* ScPdPt6 (P4/mmm): the RPA on formation and cohesion (on r2SCAN's orbitals) E_f (RPA) -0.56 eV atom⁻¹, cohesive energy E_coh from ACFDT-RPA 5.69 eV atom⁻¹
* Pb24Ti7GeO40 (P1): r2SCANh theoretical electronic band gap E_g with SOC included 3.43 eV, volumetric mass density 7.75 g/cc, energy relative to competing phases 29 meV per atom
* YBrF2 (R-3m): r2SCAN volumetric mass density 4.74 g/cc, energy relative to competing phases 9 meV per atom, E_coh per atom 5.50 eV atom⁻¹
* (01-12)-oriented Ra4SrHf5O15 surface (R-3m): r2SCAN E_surf 1.28 J/m²
* Sr5Bi2O2 (Ima2): HSE06 theoretical band gap E_g 1.55 eV
* Nd8Cr7SbO24 (P-1): r2SCAN+U volume 12.1 Å^3/atom
* melilite-type La2Be2GeO7, F in an interstitial position: r2SCAN, against HSE06's band edges donor ionization energy 4.32 eV, energy of the defect's acceptor level (E_VBM = 0) 1.64 eV, depth of the defect's deepest level from the nearer band edge 1.64 eV
* (001)-oriented Cr3MnAl2 surface (P4mm): r2SCAN r²SCAN adsorption energy E_ads of molecularly adsorbed N2 -0.67 eV